Relaxed structures from a DFT study of interstitial C at the coincidence interface of Pnma NiSi(010) with Ta-terminated WC-type TaN(0001)

They can include metastable forms and reference structures, such as a clean host or a free molecule. Learned potentials proposed many of the starting structures, and made any amorphous part.

A slab (CN57Ni72Si72Ta76), relaxed in r2SCAN with the first 58 atoms held:
278
Lattice="5.1101 5.5699 0 -15.3303 11.1397 0 0 0 34.4" pbc="T T F"
N -0.074 0.085 13.691
N -1.903 2.437 13.698
N 1.021 2.714 13.693
N -3.801 4.75 13.738
N -0.84 5.051 13.725
N 2.139 5.364 13.677
N 0.242 7.666 13.691
N -10.554 9.184 13.733
N -7.588 9.476 13.725
N -4.634 9.766 13.745
N -12.416 11.509 13.699
N -9.488 11.824 13.68
N -6.497 12.125 13.7
N -11.359 14.149 13.678
N -8.415 14.457 13.674
N -8.675 6.841 13.757
N -5.695 7.109 13.754
N -2.747 7.384 13.77
N -1.7 10.045 13.775
Ta 0.819 4.392 15.137
Ta 1.862 7.042 15.098
Ta -7.904 11.197 15.1
Ta -12.706 13.131 15.128
Ta -9.766 13.466 15.105
Ta -6.839 13.784 15.136
Ta -0.34 1.745 15.156
Ta -2.147 4.115 15.248
Ta 3.726 4.629 15.182
Ta -7.13 6.185 15.24
Ta -4.139 6.348 15.224
Ta -1.116 6.737 15.195
Ta -8.928 8.512 15.241
Ta -5.986 8.781 15.188
Ta -3.072 9.076 15.245
Ta -0.087 9.301 15.15
Ta -13.846 10.562 15.159
Ta -10.824 10.837 15.226
Ta -4.951 11.445 15.183
Si 2.403 5.701 17.246
Ni -6.505 12.171 17.19
Ni 1.123 1.718 17.268
Si -0.159 3.743 17.339
Ni 0.737 7.537 17.307
Si -10.601 8.76 17.346
Si -7.922 10.109 17.319
Si -12.514 11.301 17.301
Si -9.82 14.911 17.269
Ni -1.857 2.303 17.388
Si -2.525 5.937 17.367
Si -5.017 9.732 17.426
Si -2.6 10.581 17.409
Ni -8.991 12.522 17.361
Ni -11.563 13.456 17.361
Si -5.064 4.278 17.529
Ni -9.11 6.964 17.486
Ni -4.237 7.472 17.526
Ni -6.747 7.99 17.485
Ni -1.676 8.162 17.463
Ta -0.317 1.745 6.504
Ta -5.16 3.797 6.535
Ta -2.203 4.093 6.522
Ta 0.757 4.385 6.508
Ta 3.72 4.674 6.5
Ta -7.036 6.135 6.544
Ta -4.082 6.434 6.542
Ta -1.127 6.73 6.529
Ta 1.832 7.024 6.513
Ta -8.913 8.476 6.529
Ta -5.958 8.771 6.54
Ta -3.004 9.069 6.544
Ta -13.758 10.533 6.501
Ta -10.797 10.822 6.509
Ta -7.837 11.113 6.519
Ta -4.88 11.408 6.535
Ta -12.685 13.173 6.5
Ta -9.722 13.462 6.502
Ta -6.761 13.753 6.514
N -0.048 0.083 7.969
N -1.935 2.432 7.981
N 1.026 2.723 7.971
N -3.819 4.775 8.005
N -0.861 5.069 7.99
N 2.1 5.362 7.974
N -8.652 6.82 8.007
N -5.698 7.114 8.014
N -2.743 7.412 8.011
N 0.214 7.707 7.996
N -10.532 9.165 7.986
N -7.575 9.456 7.999
N -4.619 9.752 8.011
N -1.666 10.049 8.014
N -12.418 11.513 7.971
N -9.458 11.803 7.977
N -6.498 12.096 7.99
N -11.344 14.153 7.967
N -8.382 14.444 7.972
Ta -0.329 1.746 9.38
Ta -5.173 3.797 9.415
Ta -2.214 4.091 9.402
Ta 0.746 4.385 9.385
Ta 3.705 4.677 9.376
Ta -7.054 6.139 9.427
Ta -4.097 6.434 9.424
Ta -1.139 6.729 9.409
Ta 1.821 7.023 9.388
Ta -8.934 8.484 9.41
Ta -5.976 8.777 9.421
Ta -3.021 9.071 9.427
Ta -13.776 10.539 9.378
Ta -10.817 10.83 9.388
Ta -7.858 11.123 9.395
Ta -4.899 11.416 9.414
Ta -12.701 13.177 9.376
Ta -9.742 13.469 9.377
Ta -6.782 13.762 9.39
N -0.055 0.083 10.825
N -1.933 2.433 10.835
N 1.021 2.723 10.825
N 2.099 5.359 10.825
N -10.544 9.173 10.845
N -12.426 11.514 10.828
N -9.472 11.806 10.831
N -6.507 12.104 10.843
N -11.352 14.155 10.82
N -8.392 14.45 10.824
N -3.821 4.771 10.867
N -0.863 5.066 10.851
N -8.66 6.827 10.871
N -5.705 7.114 10.878
N -2.748 7.409 10.877
N 0.211 7.704 10.851
N -7.586 9.46 10.856
N -4.627 9.754 10.873
N -1.673 10.047 10.881
Ta -0.326 1.746 12.269
Ta -5.168 3.787 12.303
Ta -2.205 4.087 12.304
Ta 0.755 4.381 12.273
Ta 3.706 4.676 12.267
Ta -7.055 6.138 12.331
Ta -4.094 6.426 12.326
Ta -1.135 6.72 12.303
Ta 1.833 7.02 12.264
Ta -8.935 8.492 12.311
Ta -5.978 8.777 12.313
Ta -3.019 9.066 12.332
Ta -13.778 10.54 12.27
Ta -10.822 10.831 12.289
Ta -7.861 11.127 12.272
Ta -4.901 11.421 12.305
Ta -12.703 13.176 12.261
Ta -9.748 13.473 12.254
Ta -6.784 13.772 12.279
Si -0.55 1.037 18.795
Ni 3.725 4.461 18.805
Si 2.023 2.957 18.884
Ni -14.127 10.64 18.922
Si -7.963 13.876 18.887
Si -3.301 3.025 19.009
Ni -1.589 4.524 19.003
Ni 0.967 5.092 18.954
Si -0.665 6.72 18.98
Ni -11.552 10.012 19.032
Si -10.637 12.147 18.981
Ni -4.057 5.284 19.205
Si -5.766 6.785 19.163
Si -8.232 8.369 19.192
Si -3.166 8.553 19.21
Ni -6.529 10.036 19.177
Si -5.609 12.228 19.247
Ni -1.457 10.097 19.288
Ni -8.993 10.626 19.261
Ni -3.974 10.715 19.326
Ni 1.024 1.621 20.538
Ni -1.588 2.302 20.51
Si 2.668 5.675 20.51
Ni -11.706 13.482 20.549
Si 0.097 3.796 20.584
Si -12.575 11.284 20.637
Si -10.012 14.978 20.556
Ni 0.974 7.231 20.666
Ni -9.129 12.819 20.699
Si -4.962 3.878 20.827
Si -2.416 5.785 20.76
Ni -1.548 7.944 20.8
Si -10.059 9.421 20.799
Ni -6.621 13.502 20.83
Si -7.483 5.785 20.928
Ni -4.108 7.283 20.88
Ni -6.639 7.957 20.94
Si -4.981 9.473 20.922
Si -7.439 11.303 20.85
Ni -9.182 7.258 20.959
Si -0.614 1.023 22.174
Si 1.965 2.888 22.194
Ni 3.65 4.413 22.197
Ni 1.086 5.078 22.244
Si -3.132 2.914 22.306
Ni -1.454 4.422 22.297
Ni -14.236 10.686 22.261
Si -10.802 12.25 22.307
Si -0.572 6.616 22.379
Ni -11.672 10.053 22.41
Ni -9.102 10.763 22.416
Si -8.249 14.095 22.403
Ni -3.989 5.128 22.472
Si -3.104 8.54 22.518
Ni -1.416 10.044 22.539
Si -5.661 6.666 22.574
Si -8.205 8.605 22.557
Ni -6.525 10.087 22.602
Ni -3.982 10.734 22.588
Si -5.681 12.274 22.57
Ni 0.962 1.615 23.877
Ni -1.535 2.27 23.877
Si 0.13 3.795 23.91
Si 2.679 5.613 23.902
Ni -11.842 13.49 23.903
Ni 1.054 7.188 23.972
Si -12.684 11.274 24.035
Si -10.136 15.008 23.968
Si -2.36 5.703 24.055
Ni -1.468 7.889 24.103
Ni -9.244 12.861 24.065
Si -4.907 3.842 24.17
Ni -4.024 7.225 24.175
Ni -9.142 7.339 24.165
Si -4.912 9.43 24.245
Si -10.094 9.605 24.157
Si -7.526 11.395 24.203
Ni -6.628 13.603 24.183
Si -7.449 5.745 24.256
Ni -6.593 7.938 24.279
Si -0.678 0.947 25.502
Ni 1.104 5.016 25.542
Si -2.949 2.818 25.594
Si 1.813 2.795 25.647
Ni 3.536 4.345 25.596
Ni -1.358 4.437 25.598
Ni -14.289 10.655 25.623
Si -0.446 6.597 25.74
Si -8.282 8.827 25.727
Si -10.989 12.394 25.679
Si -3.019 8.549 25.776
Ni -11.737 10.167 25.835
Ni -3.914 10.736 25.789
Ni -9.169 10.981 25.817
Si -5.595 12.278 25.762
Si -8.286 14.045 25.77
Ni -3.89 5.022 25.873
Si -5.592 6.524 25.871
Ni -1.3 9.991 25.93
Ni -6.507 10.153 25.876
Ni -6.733 7.925 27.104
Ni 0.714 1.481 27.209
Ni 1.394 7.012 27.204
Ni -3.978 7.222 27.27
Ni -9.212 7.667 27.301
Ni -1.408 7.796 27.327
Ni -6.532 13.61 27.295
Si -0.046 3.626 27.411
Si -2.241 5.757 27.418
Ni -11.981 13.619 27.352
Si -4.744 3.528 27.467
Si -12.681 11.445 27.519
Si 2.175 4.788 27.587
Si -10.084 9.721 27.562
Si -10.636 15.843 27.577
Ni -2.44 3.571 27.708
Si -7.735 6.045 27.673
Si -5.079 9.177 27.659
Si -7.438 11.553 27.655
Ni -8.616 14.952 27.747
Si -1.519 1.442 27.845
Ni -2.957 9.514 27.879
Ni -5.283 11.301 27.856
Si -9.839 13.068 27.866
C -9.211 11.301 27.961

A slab (N57Ni72Si72Ta76), relaxed in r2SCAN with the first 58 atoms held:
277
Lattice="5.1101 5.5699 0 -15.3303 11.1397 0 0 0 34.4" pbc="T T F"
N -0.074 0.085 13.691
N -1.903 2.437 13.698
N 1.021 2.714 13.693
N -3.801 4.75 13.738
N -0.84 5.051 13.725
N 2.139 5.364 13.677
N 0.242 7.666 13.691
N -10.554 9.184 13.733
N -7.588 9.476 13.725
N -4.634 9.766 13.745
N -12.416 11.509 13.699
N -9.488 11.824 13.68
N -6.497 12.125 13.7
N -11.359 14.149 13.678
N -8.415 14.457 13.674
N -8.675 6.841 13.757
N -5.695 7.109 13.754
N -2.747 7.384 13.77
N -1.7 10.045 13.775
Ta 0.819 4.392 15.137
Ta 1.862 7.042 15.098
Ta -7.904 11.197 15.1
Ta -12.706 13.131 15.128
Ta -9.766 13.466 15.105
Ta -6.839 13.784 15.136
Ta -0.34 1.745 15.156
Ta -2.147 4.115 15.248
Ta 3.726 4.629 15.182
Ta -7.13 6.185 15.24
Ta -4.139 6.348 15.224
Ta -1.116 6.737 15.195
Ta -8.928 8.512 15.241
Ta -5.986 8.781 15.188
Ta -3.072 9.076 15.245
Ta -0.087 9.301 15.15
Ta -13.846 10.562 15.159
Ta -10.824 10.837 15.226
Ta -4.951 11.445 15.183
Si 2.403 5.701 17.246
Ni -6.505 12.171 17.19
Ni 1.123 1.718 17.268
Si -0.159 3.743 17.339
Ni 0.737 7.537 17.307
Si -10.601 8.76 17.346
Si -7.922 10.109 17.319
Si -12.514 11.301 17.301
Si -9.82 14.911 17.269
Ni -1.857 2.303 17.388
Si -2.525 5.937 17.367
Si -5.017 9.732 17.426
Si -2.6 10.581 17.409
Ni -8.991 12.522 17.361
Ni -11.563 13.456 17.361
Si -5.064 4.278 17.529
Ni -9.11 6.964 17.486
Ni -4.237 7.472 17.526
Ni -6.747 7.99 17.485
Ni -1.676 8.162 17.463
Ta -0.317 1.745 6.504
Ta -5.16 3.797 6.535
Ta -2.203 4.093 6.522
Ta 0.757 4.385 6.508
Ta 3.72 4.674 6.5
Ta -7.036 6.136 6.544
Ta -4.082 6.434 6.542
Ta -1.127 6.73 6.529
Ta 1.832 7.024 6.513
Ta -8.913 8.476 6.529
Ta -5.958 8.771 6.54
Ta -3.004 9.069 6.544
Ta -13.758 10.533 6.501
Ta -10.797 10.822 6.509
Ta -7.837 11.114 6.519
Ta -4.88 11.408 6.535
Ta -12.685 13.173 6.5
Ta -9.722 13.462 6.502
Ta -6.761 13.753 6.514
N -0.049 0.083 7.969
N -1.935 2.432 7.981
N 1.026 2.723 7.971
N -3.819 4.775 8.005
N -0.861 5.069 7.99
N 2.1 5.362 7.974
N -8.652 6.82 8.007
N -5.698 7.114 8.014
N -2.743 7.412 8.011
N 0.214 7.707 7.996
N -10.532 9.165 7.986
N -7.575 9.456 7.999
N -4.619 9.752 8.011
N -1.666 10.049 8.014
N -12.418 11.513 7.971
N -9.458 11.803 7.977
N -6.498 12.096 7.99
N -11.344 14.153 7.967
N -8.382 14.444 7.972
Ta -0.329 1.746 9.38
Ta -5.173 3.797 9.415
Ta -2.214 4.091 9.402
Ta 0.746 4.385 9.385
Ta 3.705 4.677 9.376
Ta -7.054 6.139 9.427
Ta -4.097 6.434 9.424
Ta -1.139 6.729 9.409
Ta 1.821 7.023 9.388
Ta -8.934 8.484 9.41
Ta -5.976 8.777 9.42
Ta -3.021 9.071 9.427
Ta -13.776 10.539 9.378
Ta -10.817 10.83 9.388
Ta -7.858 11.123 9.395
Ta -4.899 11.416 9.414
Ta -12.701 13.177 9.376
Ta -9.742 13.469 9.376
Ta -6.782 13.762 9.39
N -0.055 0.083 10.825
N -1.933 2.433 10.835
N 1.021 2.723 10.825
N 2.099 5.359 10.825
N -10.544 9.173 10.845
N -12.426 11.514 10.828
N -9.472 11.806 10.831
N -6.507 12.104 10.843
N -11.352 14.155 10.82
N -8.392 14.45 10.824
N -3.821 4.771 10.867
N -0.863 5.066 10.851
N -8.66 6.827 10.871
N -5.705 7.114 10.878
N -2.748 7.409 10.877
N 0.211 7.704 10.851
N -7.586 9.46 10.856
N -4.627 9.754 10.873
N -1.673 10.048 10.881
Ta -0.326 1.747 12.269
Ta -5.168 3.787 12.303
Ta -2.205 4.087 12.304
Ta 0.754 4.381 12.273
Ta 3.706 4.676 12.267
Ta -7.055 6.138 12.331
Ta -4.094 6.426 12.326
Ta -1.135 6.72 12.303
Ta 1.833 7.02 12.264
Ta -8.935 8.492 12.311
Ta -5.978 8.777 12.313
Ta -3.019 9.065 12.332
Ta -13.778 10.54 12.27
Ta -10.822 10.831 12.289
Ta -7.861 11.127 12.272
Ta -4.901 11.421 12.305
Ta -12.703 13.177 12.261
Ta -9.748 13.473 12.254
Ta -6.784 13.772 12.279
Si -0.543 1.05 18.805
Ni 3.73 4.471 18.806
Si 2.024 2.968 18.881
Ni -14.124 10.651 18.916
Si -7.939 13.866 18.868
Si -3.298 3.027 19.011
Ni -1.587 4.529 19.005
Ni 0.968 5.104 18.955
Si -0.668 6.727 18.988
Ni -11.553 10.013 19.033
Si -10.636 12.148 18.977
Ni -4.058 5.28 19.211
Si -5.77 6.775 19.163
Si -8.235 8.357 19.188
Si -3.163 8.534 19.219
Ni -6.535 10.009 19.185
Si -5.617 12.196 19.239
Ni -1.458 10.084 19.286
Ni -9 10.615 19.258
Ni -3.976 10.692 19.323
Ni -1.578 2.32 20.521
Si 2.678 5.697 20.508
Ni -11.695 13.501 20.541
Ni 1.036 1.648 20.55
Si 0.107 3.816 20.595
Si -12.574 11.31 20.622
Si -10 14.999 20.559
Ni 0.977 7.242 20.671
Ni -9.128 12.82 20.686
Si -4.971 3.882 20.84
Si -2.411 5.778 20.77
Ni -1.549 7.941 20.815
Si -10.056 9.389 20.785
Si -7.457 11.28 20.849
Ni -6.624 13.479 20.811
Si -7.49 5.752 20.937
Ni -9.191 7.225 20.932
Ni -4.114 7.264 20.891
Ni -6.652 7.925 20.947
Si -4.989 9.444 20.92
Si -0.589 1.055 22.188
Si 2.005 2.918 22.206
Ni 3.671 4.444 22.186
Ni 1.101 5.106 22.244
Si -3.125 2.923 22.313
Ni -1.441 4.435 22.32
Ni -14.209 10.718 22.272
Si -10.788 12.266 22.301
Si -0.57 6.628 22.398
Ni -11.666 10.058 22.361
Ni -9.121 10.727 22.412
Si -8.247 14.12 22.36
Ni -3.99 5.127 22.483
Si -3.116 8.521 22.531
Si -5.697 12.219 22.533
Si -5.679 6.637 22.583
Si -8.243 8.536 22.572
Ni -6.549 10.034 22.591
Ni -1.432 10.025 22.571
Ni -3.999 10.7 22.591
Ni 1.032 1.67 23.878
Ni -1.512 2.311 23.877
Si 0.176 3.817 23.924
Si 2.686 5.642 23.895
Ni -11.777 13.512 23.946
Si -10.113 15.039 23.937
Ni 1.057 7.194 23.99
Si -12.557 11.338 24.01
Ni -9.222 12.89 24.03
Si -2.355 5.703 24.077
Ni -1.469 7.894 24.139
Si -10.151 9.516 24.105
Si -7.566 11.368 24.14
Ni -6.679 13.559 24.111
Si -4.893 3.839 24.179
Ni -4.033 7.218 24.183
Ni -9.226 7.256 24.196
Si -7.516 5.707 24.295
Ni -6.632 7.889 24.258
Si -4.951 9.416 24.265
Ni -14.223 10.776 25.441
Si -0.651 1 25.473
Si -2.934 2.814 25.607
Ni -1.338 4.429 25.608
Ni 3.576 4.411 25.558
Ni 1.135 4.984 25.597
Si 1.923 2.756 25.74
Ni -6.603 10.082 25.749
Ni -9.173 10.808 25.685
Si -8.222 14.24 25.703
Si -0.43 6.571 25.761
Si -3.043 8.556 25.785
Si -8.342 8.674 25.752
Si -5.816 12.276 25.807
Si -10.703 12.498 25.781
Ni -3.888 5.022 25.886
Si -5.582 6.55 25.882
Ni -1.303 9.983 25.924
Ni -11.649 10.301 25.89
Ni -4.073 10.749 25.904
Ni -6.722 7.97 27.14
Ni 1.399 7 27.217
Ni 0.746 1.372 27.255
Ni -3.991 7.268 27.305
Ni -9.318 7.383 27.271
Ni -1.401 7.785 27.327
Si -0.008 3.584 27.398
Si -2.266 5.762 27.436
Ni -6.67 13.69 27.363
Ni -11.647 13.881 27.377
Si -4.729 3.512 27.474
Si -7.547 5.978 27.451
Si -9.979 9.561 27.532
Si -12.4 11.798 27.525
Si -10.522 15.917 27.493
Si 2.24 4.757 27.639
Si -5.096 9.342 27.591
Ni -13.493 9.916 27.649
Ni -2.42 3.562 27.709
Si -1.517 1.438 27.832
Ni -6.098 11.32 27.827
Ni -2.944 9.504 27.871
Si -8.328 11.326 27.871
Si -9.363 13.459 27.856
